Calculated properties

Cr2Ru in P-3m1; r2SCAN meta-GGA (remark: doubtful); elastic constant C13: 76.29 GPa; elastic constant C33: 344.8 GPa; elastic constant C44: 59.53 GPa; largest spin moment on one atom: 2.704 μB; Poisson's ratio (Hill average): 0.326; longitudinal speed of sound in a polycrystal: 5.346 km/s
RhCr in Pm-3m, no. 221; DFT (PBEsol); bulk modulus: 217 GPa
WSnO5 in C2, no. 5, +1% strain applied along the [010] axis; optPBE-vdW; hole mass (harmonic mean over directions): 3.161 m_e
Zn4RhSc5 in P4/mmm, no. 123; SevenNet-l3i5 (machine-learned potential); volume: 18.4 Å³/atom